Task: estimate the DFT (r2SCAN) result for a neutral missing Pd atom (Va(Pd)) in tetragonal PdPt6V (P4/mmm) (32-site supercell, all Δμ = 0 relative to the elemental phases) (remark: doubtful: it includes the strain energy of another functional's geometry).
Answer: E_form 0.77 eV

Q: What does hybrid DFT (HSE06) give for a neutral Al-on-As antisite (site 2 of 3) in Ga5AlAs3Sb3 (Pm) (24-atom cell, from the pure elements) (remark: doubtful: it includes the strain energy of another functional's geometry)?
A: The E_form is 2.40 eV.

Task: estimate the N12 result for a neutral Co-on-Ni antisite (Co(Ni)) in tetragonal NiCoZr4 (I422) (24-site supercell, all Δμ = 0 relative to the elemental phases) (remark: doubtful: it includes the strain energy of another functional's geometry).
Answer: E_form 0.11 eV

Task: estimate the hybrid DFT (HSE06) result for a neutral Hf-on-V antisite (site 1 of 4) in HfV8W3 (P3m1) (36-atom cell, from the pure elements) (remark: doubtful: it includes the strain energy of another functional's geometry).
Answer: E_form 1.64 eV

Task: estimate the DFT (r2SCAN) result for a neutral missing Pt atom (V(Pt)) in tetragonal Pt2Rh4Sc2B (I4/mmm) (36-site supercell, all Δμ = 0 relative to the elemental phases).
Answer: E_form 2.69 eV

Task: estimate the BLYP result for a neutral native K interstitial (K(i)) in monoclinic AlKS2 (C2) (32-site supercell, all Δμ = 0 relative to the elemental phases) (remark: doubtful: it includes the strain energy of another functional's geometry).
Answer: E_form 0.83 eV

Q: What does mBEEF give for neutral F at an interstitial site (F(i)) in orthorhombic ordered Sn0.5Ge0.125Si0.375 (Amm2) (32-site supercell, all Δμ = 0 relative to the elemental phases) (remark: doubtful: it includes the strain energy of another functional's geometry)?
A: The E_form is -2.33 eV.

Task: estimate the SOGGA result for a neutral missing W atom (V(W)) (next to 2 S and 4 Se) in monoclinic W3TaS5Se3 (Pm) (24-site supercell, all Δμ = 0 relative to the elemental phases) (remark: doubtful: it includes the strain energy of another functional's geometry).
Answer: E_form 4.30 eV